Computed values

With r2SCAN meta-GGA, we obtain for Zr8C4O3 [R-3m] (rich: O) a surface energy γ of the lowest-energy face in its most stable termination at the oxygen-rich limit of 1.37 J m⁻² and a work function of the most stable termination of the lowest-energy surface in the O-rich limit of 4.29 eV.